Calculated properties

Within r²SCAN with a full core hole, an O atom (neighbours Zn at 1.85 Å (which has 4 O), In at 2.01 Å (5 O), In at 2.08 Å (5 O)) in amorphous InGaZnO4 (a-InGaZnO4) (melt-quench model no. 4, without defects, 1 eV smearing, energy calibration from the experimental ZnO peak position) (remark: not checked against measurements; a learned potential made the glass) is found to have a cross section at the 1st of 3 maxima in the O K-edge NEXAFS spectrum of 0.92 Mb, an O K-edge XAS intensity at the top of peak 2 of 3 (as a cross section) of 0.67 Mb and an O K-edge XANES intensity at the top of peak 3 of 3 (as a cross section) of 0.50 Mb.